* Cs2HfCl4Br2 (I4/mmm): evGW0@r2SCAN calculated min. direct gap 6.851 eV
* Ba$_{3}$PtO$_{4}$ (I4/mmm), under biaxial strain of +0.5% in the (001) plane: r2SCAN+SOC calculated min. direct gap 2.007 eV
* MgHg6Te7 (R3m): HISS calculated min. direct gap 0.494 eV, orientationally averaged effective hole mass (harmonic average) 0.104 m_0
* BeZn3S2Se2 (R3m): WC calculated min. direct gap 1.665 eV